Computed values

When CaCrP2O7 [P-1] (at 600 K) is calculated with r2SCAN+U, the lattice thermal conductivity (a) is 2.1 W/(m K), the lattice thermal conductivity (b) is 2.7 W/(m K) and the lattice thermal conductivity (c) is 1.7 W/(m K). When In2CuAsS2 [I-4m2, #119] (300 K) is calculated with DFT (r2SCAN), the lattice thermal conductivity is 6.2 W/(m K), the isotopically pure lattice thermal conductivity is 6.2 W/(m K), the lattice thermal conductivity in 100 nm grains is 2.9 W/(m K), the lattice thermal diffusivity is 3.8 mm²/s, the isochoric heat capacity is 1.64 MJ/(m³ K) and the heat capacity weighted anharmonic linewidth percent of frequency is 2.4. We ran r2SCAN+rVV10 on LaGaSe2 [Cm] (at 600 K) and found that its lattice thermal conductivity (a) is 1.1 W/(m K), its lattice thermal conductivity (b) is 1.3 W/(m K) and its lattice thermal conductivity (c) is 1.3 W/(m K). When β-Ga2Se3 (600 K) is calculated with DFT (r2SCAN), the lattice thermal conductivity is 2.5 W/(m K), the isotopically pure lattice thermal conductivity is 2.5 W/(m K), the lattice thermal conductivity in 100 nm grains is 1.7 W/(m K), the lattice thermal diffusivity is 1.5 mm²/s, the isochoric heat capacity is 1.62 MJ/(m³ K) and the heat capacity weighted anharmonic linewidth percent of frequency is 2.5.